First-principles data

crystal, space group, case, theory, remark, result
Ta-Fe-Al compound TaFe₄Al₃, P4/mmm, "(110) surface plane, 8.3 Å thick layer", PBEsol, -, electronic density of states near the Fermi level (within about 0.2 eV) 0.846 states/eV per atom; spin polarization ratio near the Fermi energy -43.99 %; largest single-site spin moment (m_max) 2.079 μ_B
Ti-W-Ni compound Ti₂WNi, P4/mmm, "(110) surface plane, 10.9 Å thick layer", TM, -, electronic density of states near the Fermi level (within about 0.2 eV) 1.167 states/eV per atom
Ir-Rh compound IrRh, Pmmn, "(100) surface plane, 12.1 Å thick layer", rev-vdW-DF2, doubtful, electronic density of states near the Fermi level (within about 0.2 eV) 1.383 states/eV per atom
Y-Sc-Ru-Ag compound YScRuAg, P4mm, "(110) surface plane, 7.0 Å thick layer", PBEsol, -, electronic density of states near the Fermi level (within about 0.2 eV) 0.735 states/eV per atom
Ti-Ta-Nb compound TiTa₂Nb₂, C2/m, "(100) surface plane, 13.4 Å thick layer", r2SCAN+SOC, -, electronic density of states near the Fermi level (within about 0.2 eV) 1.265 states/eV per atom
TiAu9, C2/m, -, HSE06, -, electronic density of states near the Fermi level (within about 0.2 eV) 0.337 states/eV per atom
La2 S1 Se1 Te4, Amm2, -, optB88-vdW, -, electronic density of states near the Fermi level (within about 0.2 eV) 0.164 states/eV per atom
Nb2O3, C2/c, -, r2SCAN, -, electronic density of states near the Fermi level (within about 0.2 eV) 0.233 states/eV per atom
Au-In-Sn compound Au₃In₃Sn₂, -, "thin (110)-oriented layer, approximately 10 Å in thickness, {110}-oriented with respect to the parent tetragonal axes", HSE06, -, electronic density of states near the Fermi level (within about 0.2 eV) 0.313 states/eV per atom
niobium selenide Nb₂Se, P4/nmm, "ultrathin sheet, 2-layer", rev-vdW-DF2, -, electronic density of states near the Fermi level (within about 0.2 eV) 0.660 states/eV per atom
Ca-Mg compound Ca₄Mg, P-42₁c, "(110) surface plane, 5.0 Å thick layer", r2SCAN, doubtful, electronic density of states near the Fermi level (within about 0.2 eV) 1.084 states/eV per atom
Nb-W-Mo compound NbW₃Mo, Fmm2, "(010) surface plane, 6.7 Å thick layer", r2SCAN+SOC, -, electronic density of states near the Fermi level (within about 0.2 eV) 0.897 states/eV per atom